Calculated properties

crystal	system	functional	remark	C_Q (e²qQ/h) of ¹¹⁵In [MHz]	asymmetry parameter η of the electric field gradient tensor
amorphous indium-gallium oxide (1:1 In:Ga)	In atom (bonded to 5 O and 1 H; to 5 O without the defect; 1.99 Å from the defect) at an O vacancy holding one H (charge -1; as H on metal; the missing O was bonded to 1 In and 2 Ga; nearest metals Ga at 1.6 Å, Ga at 1.6 Å, In at 2.3 Å, In at 3.4 Å and Ga at 3.6 Å)	DFT (r2SCAN)	such values missed their lab check, which had only other elements; a learned potential made the glass; metals trap two of the electrons, and in HSE06 such forms are almost never as stable as charge +1	-273	0.59